Task: estimate the r2SCAN ΔSCF on r2SCAN+rVV10 geometries result for a surface Ru atom (bonded to O and 9 Ru, and to Si of the adsorbate; 1.2 Å below the adsorbate-free surface's top heavy atom; one of 2 alike) beside reacted Si2Cl6 (split into Cl4Si2 (on O and Ru) and 2 × Cl (on Ru)) on Ru(0001), with a quarter layer of O in hcp hollows (2×2) (coverage 0.99 per nm²) (remark: its lab check passed, but had no case like this; other products may be lower).
Answer: Ru 3d5/2 core-electron binding energy (CEBE) from E_F on a scale anchored to one measured line 279.74 eV, Ru 3d5/2 relative binding energy (substrate line set to zero) -0.26 eV, Ru 3d5/2 core-level shift excluding final-state screening, relative to the same line of the substrate -0.22 eV and final-state (screening) contribution to the Ru 3d5/2 binding energy shift from the substrate line -0.04 eV

Q: What does r2SCAN ΔSCF on r2SCAN+rVV10 geometries give for a surface Ru atom (bonded to 6 Al and 4 Ru, and to I of the adsorbate; 0.1 Å above the adsorbate-free surface's top heavy atom; one of 2 alike) beside intact adsorbed HI on bare RuAl (110) substrate (coverage 1.00 × 10¹⁴ cm⁻²) (remark: its lab check passed, but had no case like this; its calibration, in a metal, may not carry over; at best metastable, as a reacted form is lower)?
A: The Ru 3d5/2 core-electron binding energy (CEBE) from E_F on a scale anchored to one measured line is 278.64 eV.